Calculated properties

- Pt4NiAu [P4/mmm], neutral Ni vacancy, 24-atom cell: DFT (r2SCAN) avg. 1NN radial relaxation around the defect (+ outward, − inward) -0.031 Å, maximum atomic displacement in the host lattice 0.050 Å
- Ca3Pd2Ag7 [C2/m, No. 12], neutral Pd vacancy (VPd), calculated in a cell of 36 atoms: DFT (r2SCAN) avg. 1NN radial relaxation around the defect (+ outward, − inward) -0.064 Å, maximum atomic displacement in the host lattice 0.119 Å
- La2Ir4AlSn3 [P-4m2, No. 115], neutral Sn vacancy (VSn) (5-fold site), calculated in a cell of 30 atoms: DFT (r2SCAN) avg. 1NN radial relaxation around the defect (+ outward, − inward) -0.282 Å, maximum atomic displacement in the host lattice 0.366 Å
- Cs2PdH2 [Pnnm, No. 58], neutral Cs vacancy (VCs), calculated in a cell of 30 atoms: DFT (r2SCAN) avg. 1NN radial relaxation around the defect (+ outward, − inward) 0.290 Å, maximum atomic displacement in the host lattice 0.457 Å
- Ca2Pt2GaSn3 [Cm, No. 8], neutral antisite Ga on the Pt sublattice (GaPt) (next to 3 Ca, 2 Ga and 4 Sn), calculated in a cell of 32 atoms: DFT (r2SCAN) avg. 1NN radial relaxation around the defect (+ outward, − inward) 0.069 Å, maximum atomic displacement in the host lattice 0.158 Å
- SrAu2ZnSn [I-4m2, No. 119], neutral Sn vacancy (VSn), calculated in a cell of 25 atoms: DFT (r2SCAN) avg. 1NN radial relaxation around the defect (+ outward, − inward) -0.103 Å, maximum atomic displacement in the host lattice 0.202 Å
- In5Ga3TeSe7 [P3m1], neutral Te-on-Ga antisite (site 2 of 3), 48-atom cell: r2SCAN+D3(BJ) avg. 1NN radial relaxation around the defect (+ outward, − inward) 0.369 Å, maximum atomic displacement in the host lattice 0.588 Å
- TiSn3S6Se2 [P-3m1, No. 164], neutral Se vacancy (VSe), calculated in a cell of 36 atoms: rVV10 avg. 1NN radial relaxation around the defect (+ outward, − inward) -0.005 Å, maximum atomic displacement in the host lattice 0.723 Å
- NiSe2V2O10 [P-1], neutral Ni-on-Se antisite, 30-atom cell: DFT-PBEsol avg. 1NN radial relaxation around the defect (+ outward, − inward) 0.098 Å, maximum atomic displacement in the host lattice 0.416 Å
- Sr2GdRuO6 [P2_1/c, No. 14], neutral antisite Sr on the Gd sublattice (SrGd), calculated in a cell of 40 atoms: DFT-PBEsol (remark: not the ground state) avg. 1NN radial relaxation around the defect (+ outward, − inward) 0.107 Å, maximum atomic displacement in the host lattice 0.158 Å
- ZrCu5 [P6/mmm, No. 191], neutral Cu vacancy (VCu) (8-fold site), calculated in a cell of 36 atoms: DFT (r2SCAN) avg. 1NN radial relaxation around the defect (+ outward, − inward) -0.152 Å, maximum atomic displacement in the host lattice 0.315 Å
- InGa5AlP7 [Imm2], neutral Ga vacancy (site 1 of 5), 28-atom cell: DFT-PBEsol avg. 1NN radial relaxation around the defect (+ outward, − inward) -0.162 Å, maximum atomic displacement in the host lattice 0.185 Å
- Sc8RuCu2 [P-1, No. 2], neutral Sc vacancy (VSc) (next to 1 Cu and 1 Ru), calculated in a cell of 33 atoms: DFT (r2SCAN) (remark: doubtful: a label or description may not fit the structure that was computed) avg. 1NN radial relaxation around the defect (+ outward, − inward) 0.098 Å
- Sc2MnTeO8 [Cmmm, No. 65], neutral Sc vacancy (VSc), calculated in a cell of 24 atoms: DFT (r2SCAN) avg. 1NN radial relaxation around the defect (+ outward, − inward) 0.095 Å, maximum atomic displacement in the host lattice 0.262 Å
- CsK2Br3 [P-3m1, No. 164], neutral antisite Cs on the K sublattice (CsK), calculated in a cell of 24 atoms: DFT (r2SCAN) avg. 1NN radial relaxation around the defect (+ outward, − inward) 0.162 Å, maximum atomic displacement in the host lattice 0.174 Å
- HfNbTi2O8 [C222, No. 21], neutral O vacancy (VO) (next to 1 Hf, 1 Nb and 1 Ti), calculated in a cell of 36 atoms: DFT (r2SCAN) avg. 1NN radial relaxation around the defect (+ outward, − inward) -0.055 Å, maximum atomic displacement in the host lattice 0.107 Å
- Cd3HgZn2Te6 [Pm, No. 6], neutral Zn vacancy (VZn) (site 2 of 2), calculated in a cell of 24 atoms: DFT (r2SCAN) avg. 1NN radial relaxation around the defect (+ outward, − inward) -0.100 Å, maximum atomic displacement in the host lattice 0.200 Å
- Ga8PAs4Sb3 [Cm], neutral Ga vacancy (site 5 of 8), 32-atom cell: DFT (r2SCAN) avg. 1NN radial relaxation around the defect (+ outward, − inward) -0.209 Å, maximum atomic displacement in the host lattice 0.358 Å
- ordered Ga0.25Al0.75As0.625Sb0.375 [Cm, No. 8], neutral antisite As on the Ga sublattice (AsGa) (next to 2 As and 2 Sb), calculated in a cell of 32 atoms: DFT (r2SCAN) avg. 1NN radial relaxation around the defect (+ outward, − inward) 0.131 Å, maximum atomic displacement in the host lattice 0.404 Å
- MnCo2Ge [P4/mmm, No. 123], neutral Mn vacancy (VMn), calculated in a cell of 32 atoms: DFT (r2SCAN) avg. 1NN radial relaxation around the defect (+ outward, − inward) -0.028 Å, maximum atomic displacement in the host lattice 0.049 Å
- Ta3ReSe8 [Imm2, No. 44], neutral Se vacancy (VSe) (site 1 of 4), calculated in a cell of 24 atoms: r2SCAN+rVV10 avg. 1NN radial relaxation around the defect (+ outward, − inward) -0.052 Å, maximum atomic displacement in the host lattice 0.070 Å
- V12RuGe3 [Pmmm, No. 47], neutral antisite Ge on the vanadium sublattice (Ge_V) (site 1 of 5), calculated in a cell of 32 atoms: DFT (r2SCAN) avg. 1NN radial relaxation around the defect (+ outward, − inward) 0.023 Å, maximum atomic displacement in the host lattice 0.118 Å
- Ca2ScPt4Al3 [P-4m2, No. 115], neutral Al vacancy (VAl) (8-fold site), calculated in a cell of 30 atoms: DFT (r2SCAN) avg. 1NN radial relaxation around the defect (+ outward, − inward) 0.070 Å, maximum atomic displacement in the host lattice 0.243 Å
- HfTi4C5 [C2/m], neutral Ti vacancy (site 1 of 2), 30-atom cell: DFT (r2SCAN) avg. 1NN radial relaxation around the defect (+ outward, − inward) 0.086 Å, maximum atomic displacement in the host lattice 0.132 Å
- ScZr4Se8 [R-3m, No. 166], neutral Se vacancy (VSe) (3-fold site), calculated in a cell of 26 atoms: DFT (r2SCAN) avg. 1NN radial relaxation around the defect (+ outward, − inward) -0.012 Å, maximum atomic displacement in the host lattice 0.022 Å
- AlAsSe3 [C2/m, No. 12], neutral antisite Al on the As sublattice (AlAs), calculated in a cell of 30 atoms: r2SCAN+D3(BJ) avg. 1NN radial relaxation around the defect (+ outward, − inward) 0.226 Å, maximum atomic displacement in the host lattice 0.292 Å
- filled skutterudite BaOs4Sb12, neutral antisite Sb on the Os sublattice (SbOs), calculated in a cell of 34 atoms: DFT (r2SCAN) avg. 1NN radial relaxation around the defect (+ outward, − inward) 0.265 Å, maximum atomic displacement in the host lattice 0.276 Å
- SrY3In4 [P4/mmm, No. 123], neutral Sr vacancy (VSr), calculated in a cell of 32 atoms: DFT (r2SCAN) avg. 1NN radial relaxation around the defect (+ outward, − inward) -0.239 Å, maximum atomic displacement in the host lattice 0.239 Å
- ordered W0.625Mo0.375 [P4/mmm, No. 123], neutral W vacancy (VW) (site 1 of 3), calculated in a cell of 32 atoms: DFT (r2SCAN) avg. 1NN radial relaxation around the defect (+ outward, − inward) -0.015 Å, maximum atomic displacement in the host lattice 0.039 Å
- RbZn4As3 [P4/mmm, No. 123], neutral Rb vacancy (VRb), calculated in a cell of 32 atoms: DFT (r2SCAN) (remark: doubtful: the result may have an error that comes from the set-up or the analysis) avg. 1NN radial relaxation around the defect (+ outward, − inward) -0.008 Å
- ordered CdSe0.8Te0.2 [I-4, No. 82], neutral Cd vacancy (VCd) (next to 4 Se), calculated in a cell of 30 atoms: DFT (r2SCAN) avg. 1NN radial relaxation around the defect (+ outward, − inward) -0.137 Å, maximum atomic displacement in the host lattice 0.138 Å
- B1 zirconium mononitride, neutral Zr vacancy (VZr), calculated in a cell of 32 atoms: DFT (r2SCAN) avg. 1NN radial relaxation around the defect (+ outward, − inward) 0.072 Å, maximum atomic displacement in the host lattice 0.072 Å